{"formula": "CaAlB14", "sg": "Imma", "xc": "DFT (r2SCAN)", "ε2^inter(3 eV)": 2.6, "ε2^inter(5 eV)": 9.6}
{"formula": "Hg2InSe", "sg": "C2/m", "xc": "r2SCAN+rVV10", "abs. cross section per particle volume (small sphere in water, 400–700 nm) [μm²/μm³]": 10, "abs. cross section per particle volume (small sphere in water, 700–1350 nm) [μm²/μm³]": 1.4}
{"formula": "CuP4S3I", "sg": "Cmce", "xc": "r2SCAN+rVV10", "energy above the hull (EAH) [meV/atom]": 12, "crystal binding energy relative to isolated atoms [eV per atom]": 3.43, "theoretical density [g/cm^3]": 3.14, "formation enthalpy with spin-orbit coupling [eV per atom]": -0.205}
{"formula": "Rb2TcBr5F", "sg": "I4mm", "xc": "r2SCAN+rVV10", "nearest-neighbour Tc–F distance [angstrom]": 1.94, "nearest-neighbour Tc–Br distance [angstrom]": 2.50, "nearest-neighbour Rb–Br distance [angstrom]": 3.61}
{"formula": "SrNi2(AsO4)2·2H2O", "sg": "C2/m", "xc": "r2SCAN+U", "pressure coefficient of the band gap dE_g/dP [meV/GPa]": 26.4, "calculated volume deformation potential of the band gap aV [eV]": -2.66, "calculated dE_g^dir/d ln V [eV]": -2.66, "fractional change in magnetic moment per fractional change in volume": -0.01, "bulk modulus [GPa]": 101}
{"formula": "CrP4O12", "sg": "C2/c", "xc": "r2SCAN+U shifted to the HSE06 gap", "principal index of refraction at λ = 589 nm with vibration direction 3° from c": 0.99, "index of refraction for b-polarized light (589 nm)": 1.24, "n(589 nm) nearly ⊥ bc": 1.74}
{"formula": "LaMg2CrN4", "sg": "Pmn21", "xc": "r2SCAN shifted to the HSE06 gap", "calculated energy difference ΔE (absorption onset minus band gap) [eV]": 0.24, "optical absorption edge at 10 μm⁻¹ (direct transitions only) [eV]": 1.98, "α_dir(589 nm) [per μm]": 33, "theoretical maximum power conversion efficiency of a 0.5 μm thick solar cell from direct absorption [%]": 18.1}
{"formula": "Nb4MoSb4", "sg": "I4/m", "xc": "DFT (r2SCAN)", "abs. cross section per particle volume (small sphere in water, 400–700 nm) [μm²/μm³]": 12, "abs. cross section per particle volume (small sphere in water, 700–1350 nm) [μm²/μm³]": 4.6}
{"formula": "La3Al2Si4", "sg": "C2/m", "xc": "DFT (r2SCAN)", "shear modulus [GPa]": 49.1, "Young modulus [GPa]": 122, "lateral contraction ratio ν": 0.25, "theoretical density [g/cm^3]": 4.76, "bulk modulus [GPa]": 79.0, "universal anisotropy": 0.40}
{"formula": "CaY5Ru4", "sg": "P4/mmm", "xc": "DFT (r2SCAN)", "wavelength of the dip in reflectivity [nm]": 400, "R at the reflectance dip [%]": 35}
{"formula": "Pd14AgBi", "sg": "P4/mmm", "xc": "DFT (r2SCAN)", "lightness (L*)": 85, "a*": 1, "b* (CIELAB color)": 3, "CIELAB chroma C*": 3}
{"formula": "Sc5NS4", "sg": "I4/mmm", "xc": "DFT (r2SCAN)", "spectral reflectance R(λ) at 450 nm [%]": 9, "spectral reflectance R(λ) at 550 nm [%]": 51, "spectral reflectance R(λ) at 633 nm [%]": 66, "spectral reflectance R(λ) at 650 nm [%]": 68}